Calculated properties

When Cu2Mo3Ni2O12 (Pnma, orthorhombic) is calculated with r2SCAN+U, the volume is 12.4 Å³ per atom.
When Ga2Se5Sr2 (Pna21, orthorhombic) is calculated with r2SCAN, the volume is 28.0 Å³ per atom.